Simulation summary

Re<sub>3</sub>Pt<sub>12</sub>Ni (P4/mmm) was studied in DFT (PBEsol), where its total magnetic moment per atom equals 0.0 Bohr magnetons per atom. Within DFT (r2SCAN), Cu<sub>3</sub>SF<sub>8</sub> (C222) is found to have a total magnetic moment per atom of 0.1 Bohr magnetons per atom. NpBr<sub>3</sub> (P6<sub>3</sub>/m) ((0001)-plane biaxial strain: +2.4%, cell clamped out of plane) was studied in PBEsol+U+SOC, where its total magnetic moment per atom equals 0.9 Bohr magnetons per atom. Within vdW-DF2, MoWFe<sub>2</sub>As<sub>4</sub> (Pm) is found to have a total magnetic moment per atom of 0.5 Bohr magnetons per atom. Within BEEF-vdW, InCr4NiSe8 (F-43m) (+1.5% uniaxial strain along [001]) (remark: doubtful) is found to have a total magnetic moment per atom of 0.8 Bohr magnetons per atom. Fe<sub>3</sub>InSn<sub>2</sub> (P6/mmm) was studied in SCAN (remark: not the ground state), where its total magnetic moment per atom equals 1.1 Bohr magnetons per atom. C<sub>16</sub>H<sub>28</sub>CuN<sub>2</sub>O<sub>2</sub> (C2/c) ((100) biaxial strain, ε = -0.75%) was studied in HSE06+D3, where its total magnetic moment per atom equals 0.0 Bohr magnetons per atom. Within DFT (PBEsol), VCo6Ge (P4/mmm) (-1.5% biaxial strain in the (001) plane) is found to have a total magnetic moment per atom of 0.6 Bohr magnetons per atom. Within BEEF-vdW, CaMnIrGe2 (I-4m2) is found to have a total magnetic moment per atom of 0.5 Bohr magnetons per atom. LuMn6Se8 (Fm-3m) (+1% uniaxial strain along [111]) was studied in hybrid DFT (HSE06) (remark: not the ground state), where its total magnetic moment per atom equals 1.9 Bohr magnetons per atom. hematophanite-type Pb<sub>4</sub>Fe<sub>3</sub>O<sub>8</sub>Br (under an applied pressure of 3 GPa) was studied in BEEF-vdW, where its total magnetic moment per atom equals 0.7 Bohr magnetons per atom. Within DFT (r2SCAN), Mn2Ge (P63/mmc) (spins ferromagnetic) is found to have a total magnetic moment per atom of 1.9 Bohr magnetons per atom. Within vdW-DF-cx, MnRu<sub>2</sub>PtNi<sub>4</sub> (P4/mmm) is found to have a total magnetic moment per atom of 0.2 Bohr magnetons per atom. Co2PtPd (P4/mmm) (spins ferromagnetic) was studied in hybrid DFT (HSE06), where its total magnetic moment per atom equals 1.2 Bohr magnetons per atom. Within DFT (PBEsol), Hf2MnPt9 (P4/mmm) is found to have a total magnetic moment per atom of 0.4 Bohr magnetons per atom. Pt<sub>2</sub>Ti<sub>2</sub>MoWS<sub>12</sub> (C2) (in the unit cell of Pt<sub>2</sub>Sn<sub>2</sub>MoWS<sub>12</sub>) was studied in rev-vdW-DF2, where its total magnetic moment per atom equals 0.2 Bohr magnetons per atom.